| Crystal | Symmetry | Case | Functional | Remark | Result |
|---|---|---|---|---|---|
| ordered Ge0.5Si0.5N | R3m | +2% biaxial strain in the (0001) plane, other dimensions held | PBE+D3(BJ) | - | elastic strain energy 13.19 meV/atom; average in-plane stress (σxx + σyy)/2 (tensile > 0) 7.763 GPa |
| RbNbF3 | Pm-3m | +2.4% uniaxial strain along [110], other dimensions held | CHGNet 0.3.0 (machine-learned potential) | - | elastic strain energy 2.892 meV/atom; tension-positive uniaxial stress 2.312 GPa |
| V5B2Si | I4/mcm | +0.8% biaxial strain in the (100) plane | PET-OMat-S (machine-learned potential) | - | elastic strain energy 2.133 meV/atom; average in-plane stress (σxx + σyy)/2 (tensile > 0) 3.814 GPa |
| ordered In0.75Ga0.25Te | I422 | +1.5% biaxial strain in the (001) plane | GGA-PBE | - | elastic strain energy 1.289 meV/atom; average in-plane stress (σxx + σyy)/2 (tensile > 0) 0.562 GPa |
| CoNiSi4 | P4/mmm | +2% biaxial strain in the (001) plane, other dimensions held | GGA-PBEsol | doubtful | elastic strain energy 11.46 meV/atom |
| tantalum phosphide (TaP) | I4_1md | -1.6% uniaxial strain along [100] | rSCAN | - | elastic strain energy 3.577 meV/atom; tension-positive uniaxial stress -4.629 GPa |
| CrTiNbN3 | P-3m1 | +3.6% uniaxial strain along [0001] | GGA-PBEsol | doubtful | elastic strain energy 9.683 meV/atom |
| YScTa2O8 | P2 | +0.8% uniaxial strain along [010] | MACE-MPA-0 (machine-learned potential) | - | elastic strain energy 0.298 meV/atom; tension-positive uniaxial stress 0.958 GPa |
| Ge2CO2 | - | sheet, -3% biaxial strain in its plane | PET-MAD-S 1.6 (machine-learned potential) | - | elastic strain energy 20.82 meV/atom; average in-plane stress σ2D (+ tensile, − compressive) -6.149 N/m |
| defect chalcopyrite CdGa2S4 | I-4 | -1.5% uniaxial strain along [100] | GGA-PBEsol | - | elastic strain energy 0.634 meV/atom; tension-positive uniaxial stress -0.549 GPa |
| Fe3CoB4 | Pm | -3.6% uniaxial strain along [010], other dimensions held | SevenNet-l3i5 (machine-learned potential) | - | elastic strain energy 12.33 meV/atom; tension-positive uniaxial stress -13.98 GPa |
| ordered Ge0.375Si0.625 | Cm | +3% biaxial strain in the (100) plane | GGA-PBEsol | - | elastic strain energy 20.33 meV/atom; average in-plane stress (σxx + σyy)/2 (tensile > 0) 4.716 GPa |